* Ni4Zn intermetallic, slab cut parallel to the (110) plane, about 12 Å thick ({210} on the underlying cubic axes), with Co for the outermost Ni: HISS density of states N(E) averaged over approximately EF ± 0.2 eV 0.187 states/eV per atom, degree of spin polarisation around EF 9.53 %, max. atomic spin moment ms 1.969 μB
* MnAu4Ag intermetallic in P4/mmm, No. 123, (1 0 1) face, 6.3 Å film: r²SCAN (remark: not the ground state) density of states N(E) averaged over approximately EF ± 0.2 eV 0.331 states/eV per atom, degree of spin polarisation around EF -7.90 %, max. atomic spin moment ms 4.375 μB
* Ru2RhCo3 in P3m1, (11-20) surface, 5.2 Å film: GGA-PBEsol density of states N(E) averaged over approximately EF ± 0.2 eV 1.311 states/eV per atom, degree of spin polarisation around EF -33.60 %, max. atomic spin moment ms 1.914 μB
* Ba3Au3Ag2 intermetallic in Cmcm, No. 63, (1 1 0) face, 8.8 Å film: HSE03 density of states N(E) averaged over approximately EF ± 0.2 eV 0.540 states/eV per atom
* zirconium tantalum tungsten carbide (ZrTa2WC4) in I-4m2, No. 119: HSE density of states N(E) averaged over approximately EF ± 0.2 eV 0.287 states/eV per atom
* Sc2TeSe in P-6m2, (11-20) surface, 3.9 Å film: HSE density of states N(E) averaged over approximately EF ± 0.2 eV 0.619 states/eV per atom
* Co2Pt, (001) film, about 11 Å thick, with Rh for the outermost Co: WC (remark: doubtful) density of states N(E) averaged over approximately EF ± 0.2 eV 1.391 states/eV per atom, degree of spin polarisation around EF -45.53 %
* Ca3CuN2O in P4/mmm: HSE density of states N(E) averaged over approximately EF ± 0.2 eV 0.390 states/eV per atom
* RhCo3 intermetallic in P63/mmc, No. 194, (0001) face, 6.1 Å film: HSE (remark: doubtful: the cells may be in different spin or electronic states, so their differences needn't come from the stated change) density of states N(E) averaged over approximately EF ± 0.2 eV 0.263 states/eV per atom, degree of spin polarisation around EF -39.42 %, max. atomic spin moment ms 2.301 μB
* HgGeSb2 in I-42d, (110) surface, 6.7 Å film: GAM density of states N(E) averaged over approximately EF ± 0.2 eV 0.276 states/eV per atom
* (0 1 0)-oriented Sc2SbBi surface in Pbcm, No. 57, 10.8 Å film: r²SCAN+SOC density of states N(E) averaged over approximately EF ± 0.2 eV 0.196 states/eV per atom
* VCrRuGa intermetallic in F-43m, No. 216, (1 1 0) face, 4.2 Å film: PBEsol+SOC (remark: doubtful) density of states N(E) averaged over approximately EF ± 0.2 eV 0.807 states/eV per atom, max. atomic spin moment ms 2.708 μB, highest atom-resolved orbital moment mL in absolute value 0.012 μB
* Hf2TaSi2 in P4/mbm: rMS-RPBEl density of states N(E) averaged over approximately EF ± 0.2 eV 0.366 states/eV per atom
* TiNbMnRu intermetallic, slab cut parallel to the (110) plane, about 9 Å thick: HSE density of states N(E) averaged over approximately EF ± 0.2 eV 0.365 states/eV per atom
* copper molybdenum chloride (Cu2MoCl6) in R3, No. 146, isolated sheet, 2 layers: vdW-DF2 density of states N(E) averaged over approximately EF ± 0.2 eV 0.545 states/eV per atom, degree of spin polarisation around EF 100 %, max. atomic spin moment ms 1.729 μB
* (0001)-oriented D024 TiPt3 surface, 4.5 Å film: GGA-PBEsol density of states N(E) averaged over approximately EF ± 0.2 eV 1.222 states/eV per atom
* (1 1 0)-oriented B2 ScAg surface in Pm-3m, No. 221, 12.0 Å film: DFT-LDA density of states N(E) averaged over approximately EF ± 0.2 eV 1.006 states/eV per atom
* (11-20)-oriented V2CGe surface in R3m, No. 160, 8.8 Å film: r²SCAN density of states N(E) averaged over approximately EF ± 0.2 eV 0.690 states/eV per atom
* WRh2Cu in I4/mmm, (100) surface, 5.8 Å film: GGA-PBEsol density of states N(E) averaged over approximately EF ± 0.2 eV 1.096 states/eV per atom
* RuIr2Co in I4/mmm, (100) surface, 7.5 Å film: GGA-PBEsol (remark: doubtful) density of states N(E) averaged over approximately EF ± 0.2 eV 1.567 states/eV per atom
* Mg2RuGa in P63/mmc, (10-10) surface, 7.5 Å film: HSE density of states N(E) averaged over approximately EF ± 0.2 eV 0.313 states/eV per atom
* Sr4ZnIn3 intermetallic in P4/mmm, No. 123, (1 1 0) face, 5.6 Å film: r²SCAN (remark: doubtful) density of states N(E) averaged over approximately EF ± 0.2 eV 0.664 states/eV per atom
* strontium iridium germanide (SrIrGe3) in I4mm, No. 107: HSE density of states N(E) averaged over approximately EF ± 0.2 eV 0.286 states/eV per atom
* Ti2V2Mn intermetallic in I4/mmm, No. 139: v2-sregTM density of states N(E) averaged over approximately EF ± 0.2 eV 1.125 states/eV per atom
* Ti4Ga5Sn intermetallic in P4/m, No. 83, (1 1 0) face, 4.5 Å film: HSEsol density of states N(E) averaged over approximately EF ± 0.2 eV 0.631 states/eV per atom
* Ca3RhCu in Pmmn, (100) surface, 12.6 Å film: SOGGA (remark: doubtful) density of states N(E) averaged over approximately EF ± 0.2 eV 0.603 states/eV per atom
* MgPd2Cu intermetallic, slab cut parallel to the (110) plane, about 11 Å thick, with Mn for the outermost Cu: r²SCAN density of states N(E) averaged over approximately EF ± 0.2 eV 0.311 states/eV per atom, max. atomic spin moment ms 4.241 μB
* SrCaAuAg intermetallic, slab cut parallel to the (110) plane, about 8 Å thick, with Hg for the outermost Ag: PBEsol+D3(BJ) density of states N(E) averaged over approximately EF ± 0.2 eV 0.837 states/eV per atom
* Nb6Cu7 in R-3m, (10-11) surface, 12.6 Å film: r²SCAN+SOC density of states N(E) averaged over approximately EF ± 0.2 eV 0.904 states/eV per atom
* CaAu2GaGe in P4/nmm, (100) surface, 6.4 Å film: r²SCAN density of states N(E) averaged over approximately EF ± 0.2 eV 0.565 states/eV per atom
* Sr8Ag intermetallic in I4/mmm, No. 139: GGA-PBEsol density of states N(E) averaged over approximately EF ± 0.2 eV 1.019 states/eV per atom, VRH shear modulus G 7.94 GPa, modulus of elasticity (Hill average) 19.83 GPa, elastic constant C11 16.16 GPa, elastic constant C12 10.17 GPa, elastic constant C13 11.21 GPa
* strontium lead germanide (Sr2PbGe2) in Cmmm, No. 65, (1 0 0) face, 6.0 Å film: r²SCAN+rVV10 density of states N(E) averaged over approximately EF ± 0.2 eV 0.817 states/eV per atom